Formula; Symmetry; observed; Theory; Effective mass of electrons [m_0]
Mn3Cr3O8; C2/m, no. 12; -; r2SCAN+U; 2.10
Ca2FeIrO6 double perovskite; -; -; r2SCAN+U; 6.50
Na7PaO6; R3; -; DFT (r2SCAN); 0.64
TiS2; P63mc, no. 186; TiS2 (C6 (CdI2 type), P-3m1): electron mass 1.5 m_e (9e+20 carriers per cm³, 298 K, n-type, slightly Ti-rich); r2SCAN+rVV10; 0.83
KFeF3; Cmmm, no. 65; -; r2SCAN+U; 1.70
Pr4NdN5; I4; -; DFT (r2SCAN); 0.11
Tl2CaTa2O7; C2/m, no. 12; -; r2SCAN+rVV10; 0.48
RbK2UBr6; R3, no. 146; -; r2SCAN+U; 46.00